## orthorhombic BaNiSi (barium nickel silicide) [Cmce], (001) surface plane, d_slab = 7.5 Å
MACE-MPA-0 (machine-learned potential) results
surface energy γ: 0.98 J m-2

## hexagonal ordered Hf0.5Ti0.5N [P6_3/mmc], neutral nitrogen self-interstitial (N_i), relative to the pure elements, supercell of 32 atoms
PBEsol results
formation enthalpy: 3.61 eV

## monoclinic AlNaS3SeZn2 [Cm]
SCAN+rVV10 results
remark: doubtful
hole effective mass (harmonic mean over directions): 1.012 mₑ

## wurtzite cadmium(II) telluride
r2SCAN+rVV10 results
calculated max. energy gap near EF: 1.229 eV
calculated energy gap between occupied and unoccupied states: 1.229 eV
expt.: CdTe (hexagonal, P63mc): optical gap 1.41 eV (SILAR-grown polycrystalline film, 272 nm thick, grain size about 22 nm)

## rhombohedral Ca2LaNbO6 (calcium lanthanum niobium oxide) [R3], hafnium at the niobium position (HfNb), 1/4 substitution
vdW-DF results
M_tot per cell: 0.990 Bohr magnetons
largest single-site spin moment (m_max): 0.149 Bohr magnetons

## monoclinic ordered AuInTe1.75Se0.25 [Cm]
MACE-MPA-0+D3(BJ) (machine-learned potential) results
GH: 10.78 GPa
aggregate Young's modulus Y (VRH): 28.77 GPa
maximum phonon frequency at Γ (simulation cell): 214.3 cm^-1
excess enthalpy over a mechanical mixture of I-42m AuInTe2 and I-42m AuInSe2: 2.016 meV/atom
Poisson's ratio νH in the Hill approximation: 0.334
speed of sound (longitudinal, polycrystalline): 2.470 km s⁻¹

## Ce2YCd9 [Immm]
SCAN+rVV10 results
remark: doubtful: it includes the strain energy of another functional's geometry
excess enthalpy over a mechanical mixture of Fm-3m CeCd3 and Fm-3m YCd3: 1.798 meV/atom

## rhombohedral ClHLi2 [R-3m], (11-20) surface plane, d_slab = 5.0 Å
r2SCAN+D3(BJ) results
calculated bandgap: 3.99 eV

## trigonal SrBi2O6 (strontium bismuth oxide) [P-31m], sodium at the bismuth position (NaBi), 1/6 substitution
vdW-DF-cx results
M_tot per cell: 4 Bohr magnetons
largest single-site spin moment (m_max): 0.557 Bohr magnetons

## hexagonal CHfNbS [P-6m2]
PBEsol results
density of states within about 0.4 eV of the Fermi energy: 0.341 states/eV per atom

## Au4Cu4Ge [I4/mmm]
PBEsol results
lowest q = 0 optical phonon frequency ν_opt (minus sign if imaginary): 10.11 cm^-1

## cubic Ni3Sb (nickel antimonide) [Pm-3m]
r2SCAN results
heat of formation: -0.11 eV atom⁻¹
expt.: Ni3Sb (δ, Pmmn): formation enthalpy -75.3 kJ/mol